First-principles data

Q: What does RPBE//rev-vdW-DF2 give for an adlayer of chd on Ru/Si-terminated CsCl-type RuSi(110) (0.97 nm² cell, chd: 1,3-cyclohexadiene) (remark: not checked against measurements)?
A: The mean adsorption energy per adsorbate (negative if bound) (1.0 per nm²) is -0.05 eV, the mean adsorption energy per adsorbate (negative if bound) (2.1 per nm²) is 0.30 eV and the mean adsorption energy per adsorbate (negative if bound) (3.1 per nm²) is 0.81 eV.

Task: estimate the HSE06 result for an N vacancy near the interface of Si3N4 on the polar faces of Al0.25Ga0.75N (0.8 Å into the Al0.25Ga0.75N from interface 2, the N face, (000-1), of Al0.25Ga0.75N against Si3N4, at a site bonded to 3 Ga + 1 Si) (remark: one site in one model; this method missed its lab check).
Answer: vertical level above valence band of Al0.25Ga0.75N (charge 0 to -1) 3.85 eV, relaxation energy after the vertical transition (charge 0 to -1) 0.86 eV, vertical level above valence band of Al0.25Ga0.75N (charge -1 to 0) 2.16 eV, relaxation energy after the vertical transition (charge -1 to 0) 0.84 eV and mass-weighted displacement ΔQ between the charge states (0/-1) 3.3 amu^½ Å

Q: What does r2SCAN+rVV10 give for tetraisopropoxohafnium adsorbed on a full inhibitor layer of acetylacetone (enol) (bound by Hacac → C5H7O2* + ½ H2; 2.7 per nm²), less one molecule per cell, on clean tungsten (110) surface (1.48 nm² cell)?
A: The shortest distance from the molecule's O to the surface's W is 2.12 Å, the shortest distance from the molecule's Hf to an inhibitor's O is 2.14 Å, the height of the precursor's Hf above the undisturbed layer's top heavy atom is 0.4 Å and the net Bader charge of the adsorbed molecule is 0.01 e.

Task: estimate the LAK result for iridium germanide (Ir3Ge7) in #229 (r2SCAN structure) (remark: its Fermi surface is small, so slight doping could change this greatly).
Answer: product ρλ of resistivity and mean free path (constant mean free path) 273 ×10⁻¹⁶ Ω m²